diamond cubic Si, (In(Si) + Fe(i)) complex, +1 charge state, spin-2, near-Cs symmetry by DD-PBE0 on HSE06 geometries -> N↑ − N↓ summed over all Fe atoms 2.74 electrons, N↑ − N↓ summed over all In atoms 0.09 electrons, N↑ − N↓ summed over all Si atoms 1.17 electrons
wurtzite GaN [P63mc], Fe on Ga's site next to a vacancy of Ga, charge -2, spin 3, about C1 symmetry by HSE -> N↑ − N↓ summed over all Fe atoms 4.07 electrons, N↑ − N↓ summed over all Ga atoms 0.10 electrons, N↑ − N↓ summed over all N atoms 1.83 electrons
beta-Si3N4 [P63/m], Fe on Si's site, charge +1, spin 5/2, about Cs symmetry by PBEsol on HSE06 geometries (remark: a state with opposed spins is lower; not HSE06's ground state; not a gapped ground state in this method) -> N↑ − N↓ summed over all Fe atoms 3.08 electrons, N↑ − N↓ summed over all N atoms 1.78 electrons, N↑ − N↓ summed over all Si atoms 0.13 electrons
baddeleyite-type HfO2, Fe(Hf), net charge 0, spin quantum number 2, approx. C1 local symmetry by PBEsol on HSE06 geometries (remark: the ground state is unsure) -> N↑ − N↓ summed over all Fe atoms 3.29 electrons, N↑ − N↓ summed over all Hf atoms 0.05 electrons, N↑ − N↓ summed over all O atoms 0.65 electrons